Computed values

SevenNet-l3i5 (machine-learned potential) run on orthorhombic ordered Hf2.5Zr0.5GaO (#38) finished: ΔE_mix vs. Cmcm Zr3GaO and Cmcm Hf3GaO = 3.870 meV per atom